PBEsol on r2SCAN geometries run on Nb-site V in amorphous Ni60Nb40, site-averaged (remark: the same calculation in r2SCAN missed its lab check; a learned potential made the glass; only 2 sites gave a value; sites were chosen for an easy hop of the host's atom) finished: ΔQ relative to Nb self-diffusion (ΔE_m − E_b, vacancy mechanism, E_b > 0 for attraction) = 0.10 eV